| Formula | Space group | Case | Theory | Remark | Result | experiment |
|---|---|---|---|---|---|---|
| CdMnS2 | Cm | +0.8% uniaxial strain along [100] | DFT-PBEsol | - | maximum site-projected spin moment 4.269 μ_B; ΔE vs. the undeformed cell 0.195 meV atom⁻¹; uniaxial tensile stress (negative in compression) 0.377 GPa | - |
| manganese dibromide | C2/m, monoclinic | - | DFT (LDA) | - | maximum site-projected spin moment 4.332 μ_B | MnBr2 (CdI2 type, P-3m1): ordered moment 5 μB (for Mn) |
| Co2NiPtGe2Si2 | Pmm2 | - | DFT-PBEsol | - | maximum site-projected spin moment 0.452 μ_B | - |
| RbCuMnS2 (rubidium copper manganese sulfide) | I-4m2, tetragonal | under biaxial strain of -3% in the (001) plane | DFT-PBE | - | maximum site-projected spin moment 4.083 μ_B; ΔE vs. the undeformed cell 11.43 meV atom⁻¹; mean biaxial stress (tension positive) -2.785 GPa | - |
| VMoN2 | P4/mmm | - | DFT-PBEsol | doubtful | maximum site-projected spin moment 0.271 μ_B | - |
| Co7Si4 (cobalt silicide) | P-6m2, hexagonal | AFM, alternating (11-20) planes | DFT-PBE | - | maximum site-projected spin moment 0.915 μ_B; ΔE vs. the FM-initialized calculation -2.89 meV per Co atom | - |
| Ba2VNbO6 (barium vanadium niobium oxide) | P4/mmm, tetragonal | - | DFT-r2SCAN | doubtful | maximum site-projected spin moment 1.378 μ_B | - |
| BaLuMn2O5 (barium lutetium manganese oxide) | P4/nmm, tetragonal | - | PBE+U | - | maximum site-projected spin moment 4.380 μ_B | - |